Computed values

triclinic AlSb2S2Br5 [P-1] by r2SCAN+D4 => energy of formation -0.77 eV/atom